First-principles data

- amorphous oxide of In and Ga in the atomic ratio 1:1, O atom (bonded to 2 In and 1 Ga at 1.93 to 2.13 Å), quenched sample no. 3, free of defects: HSE06 on r2SCAN geometries (remark: such values missed their lab check; a learned potential made the glass) C_Q(¹⁷O) 5.89 MHz
- a-InGaZnO<sub>4</sub> at a low density of 5.53 g/cm³, O atom (bonded to 3 In; 3.72 Å from the defect) at interstitial H (charge -1; as a hydroxyl; nearest metals Zn at 2.4 Å, Zn at 2.4 Å, Ga at 2.5 Å, In at 2.9 Å and Ga at 2.9 Å): HSE06 on r2SCAN geometries (remark: such values missed their lab check; a learned potential made the glass; metals trap two of the electrons, and in HSE06 such forms are almost never as stable as charge +1; includes a lasting rearrangement of the glass) C_Q(¹⁷O) 3.31 MHz
- amorphous 2:1:1 indium-gallium-zinc oxide, O atom (bonded to 1 In, 1 Ga and 2 Zn; 2.91 Å from the defect) at interstitial H (charge +1; as a hydroxyl; nearest metals Zn at 2.2 Å, Ga at 2.4 Å, Zn at 2.4 Å, In at 2.6 Å and In at 2.8 Å): LAK on r2SCAN geometries (remark: such values missed their lab check; a learned potential made the glass; the sign means little, as η is near 1) C_Q(¹⁷O) 2.57 MHz
- amorphous 4:2:3 indium-gallium-zinc oxide, O atom (bonded to 2 In, 1 Ga and 1 Zn; 3.44 Å from the defect) at an O vacancy holding one H (charge +1; as H on metal; the missing O was bonded to 1 In, 1 Ga and 2 Zn; nearest metals Zn at 1.8 Å, Zn at 2.1 Å, In at 2.5 Å, Ga at 2.9 Å and Zn at 3.4 Å): DFT-r2SCAN (remark: such values missed their lab check; a learned potential made the glass) C_Q(¹⁷O) -2.98 MHz, quadrupolar asymmetry parameter η<sub>Q</sub> 0.42
- amorphous In-Zn oxide (In:Zn = 2:1), O atom (bonded to 3 In and 1 Zn at 2.03 to 2.30 Å), defect-free, quenched sample 1: r2SCAN with semicore states (remark: such values missed their lab check; a learned potential made the glass; the sign means little, as η is near 1) C_Q(¹⁷O) 3.43 MHz
- amorphous In<sub>2</sub>O<sub>3</sub>, O atom (of a hydroxyl; neighbours In at 2.19 Å (which has 5 O), In at 2.34 Å (6 O), In at 2.37 Å (6 O); H at 0.992 Å; 0.99 Å from the defect) at interstitial H (charge -1; as a hydroxyl; nearest metals In at 2.6 Å, In at 2.7 Å, In at 3.0 Å, In at 3.2 Å and In at 3.2 Å): HSE06 on r2SCAN geometries (remark: such values missed their lab check; a learned potential made the glass; it may ionize in a larger cell; metals trap two of the electrons, and in HSE06 such forms are almost never as stable as charge +1; includes a lasting rearrangement of the glass; the sign means little, as η is near 1) C_Q(¹⁷O) 4.73 MHz, quadrupolar asymmetry parameter η<sub>Q</sub> 0.96
- amorphous In-Ga-Zn oxide (In:Ga:Zn = 1:1:4), O atom (bonded to 4 Zn at 1.90 to 2.07 Å), defect-free, quenched sample 2: DFT-r2SCAN (remark: such values missed their lab check; a learned potential made the glass) C_Q(¹⁷O) -1.69 MHz, quadrupolar asymmetry parameter η<sub>Q</sub> 0.79
- amorphous oxide of In and Zn in the atomic ratio 1:1, O atom (bonded to 2 In and 2 Zn; 3.13 Å from the defect) at an O vacancy (charge 0; the missing O was bonded to 2 In and 2 Zn; nearest metals Zn at 1.6 Å, In at 2.0 Å, Zn at 2.1 Å, In at 2.3 Å and Zn at 3.4 Å): HSE06 on r2SCAN geometries (remark: such values missed their lab check; a learned potential made the glass; it may ionize in a larger cell; the sign means little, as η is near 1) C_Q(¹⁷O) 1.76 MHz
- amorphous 1:1:2 indium-gallium-zinc oxide, O atom (bonded to 1 In and 2 Zn; to 1 In and 3 Zn without the defect; 3.14 Å from the defect) at an O vacancy holding one H (charge +1; as H on metal; the missing O was bonded to 2 In and 2 Zn; nearest metals Zn at 1.8 Å, In at 2.1 Å, In at 2.3 Å, Zn at 2.5 Å and In at 3.1 Å): LAK on r2SCAN geometries (remark: such values missed their lab check; a learned potential made the glass) C_Q(¹⁷O) 5.35 MHz
- amorphous oxide of Ga and Zn in the atomic ratio 5:1, O atom (bonded to 2 Ga and 1 Zn; 3.81 Å from the defect) at interstitial H (charge -1; as a hydroxyl; nearest metals Ga at 2.6 Å, Zn at 2.7 Å, Ga at 3.1 Å, Ga at 3.2 Å and Ga at 3.3 Å): HSE06 on r2SCAN geometries (remark: such values missed their lab check; a learned potential made the glass; metals trap two of the electrons, and in HSE06 such forms are almost never as stable as charge +1; includes a lasting rearrangement of the glass) C_Q(¹⁷O) 5.61 MHz
- amorphous 4:1:1 indium-gallium-zinc oxide, O atom (of a hydroxyl; neighbours Ga at 1.99 Å (which has 5 O), In at 2.23 Å (6 O); H at 0.992 Å; 0.99 Å from the defect) at interstitial H (charge -1; as a hydroxyl; nearest metals Ga at 2.5 Å, In at 2.6 Å, In at 2.7 Å, Ga at 2.8 Å and In at 3.1 Å): DFT-r2SCAN (remark: such values missed their lab check; a learned potential made the glass; metals trap two of the electrons, and in HSE06 such forms are almost never as stable as charge +1; includes a lasting rearrangement of the glass) C_Q(¹⁷O) -5.00 MHz, quadrupolar asymmetry parameter η<sub>Q</sub> 0.56
- amorphous In-Ga-Zn oxide (In:Ga:Zn = 2:2:1), O atom (bonded to 2 Ga and 1 Zn at 1.79 to 2.02 Å), defect-free, quenched sample 7: LAK on r2SCAN geometries (remark: such values missed their lab check; a learned potential made the glass) C_Q(¹⁷O) 5.06 MHz
- amorphous In-Ga oxide (In:Ga = 1:5), O atom (bonded to 1 In and 2 Ga; 3.40 Å from the defect) at an O vacancy (charge +2; the missing O was bonded to 3 Ga; nearest metals Ga at 2.1 Å, Ga at 2.6 Å, Ga at 2.7 Å, Ga at 3.1 Å and Ga at 3.4 Å): LAK on r2SCAN geometries (remark: such values missed their lab check; a learned potential made the glass; includes a lasting rearrangement of the glass) C_Q(¹⁷O) 5.56 MHz
- amorphous oxide of Ga and Zn in the atomic ratio 1:1, O atom (bonded to 2 Ga and 2 Zn at 1.90 to 2.35 Å), quenched sample no. 1, free of defects: r2SCAN with semicore states (remark: such values missed their lab check; a learned potential made the glass) C_Q(¹⁷O) -3.81 MHz
- amorphous 2:1:3 indium-gallium-zinc oxide, O atom (bonded to 1 In, 2 Ga and 1 Zn; 2.90 Å from the defect) at an O vacancy (charge 0; the missing O was bonded to 2 In and 1 Zn; nearest metals Zn at 1.7 Å, In at 1.9 Å, In at 2.1 Å, In at 3.3 Å and Zn at 3.5 Å): DFT-r2SCAN (remark: such values missed their lab check; a learned potential made the glass; it may ionize in a larger cell) C_Q(¹⁷O) 3.85 MHz, quadrupolar asymmetry parameter η<sub>Q</sub> 0.49
- amorphous 3:1:1 indium-gallium-zinc oxide, O atom (bonded to 3 In and 1 Zn; 3.25 Å from the defect) at an O vacancy holding one H (charge -1; as H on metal; the missing O was bonded to 2 In and 1 Zn; nearest metals Ga at 1.1 Å, Zn at 1.8 Å, Zn at 2.0 Å, In at 3.3 Å and Zn at 3.4 Å): DFT-r2SCAN (remark: such values missed their lab check; a learned potential made the glass; it may ionize in a larger cell; metals trap two of the electrons, and in HSE06 such forms are almost never as stable as charge +1; the sign means little, as η is near 1) C_Q(¹⁷O) 1.18 MHz, quadrupolar asymmetry parameter η<sub>Q</sub> 0.91